Calculated properties

| compound | space group | case | method | result | measured |
|---|---|---|---|---|---|
| CuLiMgS2Se2Si | P-421m, tetragonal | - | r²SCAN | density 3.38 g/cm³; energy above competing phases 38 meV/atom; cohesive energy 3.82 eV/atom | - |
| MgNb7V7AsO32 | P1 | - | r²SCAN+U | energy of formation -2.70 eV per atom | - |
| KCuTe (potassium copper telluride) | P63/mmc, hexagonal | - | HSE | computed band gap 1.75 eV | - |
| B2C2Ca | Pbam, orthorhombic | - | HSE | density 2.61 g/cm³; energy above competing phases 84 meV/atom | - |
| MnCr2O8 (manganese chromium oxide) | P-3, trigonal | - | r²SCAN+U+rVV10 | density 3.36 g/cm³; energy above competing phases 99 meV/atom | - |
| BaPdPt2 intermetallic | R-3m, rhombohedral | - | r²SCAN | net moment 0.00 μB per atom | - |
| LiBSe2 | P-4m2 | - | r²SCAN+rVV10 | computed band gap 1.46 eV | - |
| ordered Mg0.5Zn0.5S | Pna21, orthorhombic | neutral Zn vacancy (V_Zn), under zinc-rich conditions | r²SCAN | defect formation energy 5.18 eV | - |
| Co2Ir3 | R-3m | (0001) surface | r²SCAN | work function 5.36 eV | - |
| GeO4W | C2/m, monoclinic | start: r²SCAN | GW (G₀W₀@r²SCAN) | computed band gap 1.19 eV | - |
| Cu2TiF6 | P42/mnm | - | r²SCAN | bulk modulus 76 GPa | - |
| Ba2Sr2HfZr3O12 | Pm | - | r²SCAN | volume 14.3 Å³ per atom | - |
| Al8Mg3S10Sc2Te8 | P2/m, monoclinic | - | HSE06+D3 | net moment 0.00 μB per atom | - |
| Ba7Cu4HgIr4O24 | P2 | - | r²SCAN+U | net moment 0.00 μB per atom | - |
| Ca6Cu23 intermetallic | Fm-3m, cubic | - | r²SCAN | density 6.34 g/cm³; energy above competing phases 43 meV/atom; cohesive energy 3.59 eV/atom; states at Fermi level 0.36 per eV per atom | - |
| SrLaAlO4 | P42/nmc | - | HSE | computed least direct gap 4.72 eV | - |
| AlP | Pbca | - | DD-RSH-CAM | computed band gap 3.01 eV | AlP (phase not stated): band gap 2.45 eV (approximate) |
| KZnF3 | P63/mmc | - | GGA-PBEsol | density 3.88 g/cm³ | KZnF3 (cubic perovskite, Pm-3m): density 4.024 g/cm³ (295 K, X-ray density) |
| LaAc2V2N6 (lanthanum actinium vanadium nitride) | I4/mmm, tetragonal | - | r²SCAN | surface energy of the lowest termination of the easiest face 0.63 J/m²; work function of the lowest termination of the easiest face 1.24 eV | - |
| Ag2CaGeS4 | I-42m, tetragonal | - | r²SCAN | density 3.98 g/cm³; energy above competing phases 47 meV/atom; cohesive energy 3.74 eV/atom | - |
| Mn7Fe5Ge6 | Amm2 | interstitial H | r²SCAN | binding energy of one added H atom -0.27 eV; volume that one added H atom takes up 1.0 Å³; change of the cell's net moment with one H atom added -0.75 μB; net moment lost on adding one H atom 0.75 μB | - |
| Ti2GeSi3 | Pmmn | (001) surface | r²SCAN | adsorption energy of whole H2O in r2SCAN -0.76 eV | - |
| UPt7Hg2 intermetallic | C2/m, monoclinic | - | r²SCAN | volume 17.2 Å³ per atom | - |
| Tl4Hf5O12 (thallium hafnium oxide) | P-3, trigonal | - | r²SCAN+rVV10 | bulk modulus 83 GPa | - |